DFT results

The vacancy-mediated jump of one Si solute atom into an adjacent vacant Al site in cubic aluminium (space group Fm-3m, no. 225) (migration path of 2.83 Å, initial-to-final site vector (0, 0.5, 0.5) in crystal coordinates) was studied in r²SCAN (remark: not checked against measurements), where its activation barrier for the jump equals 0.61 eV.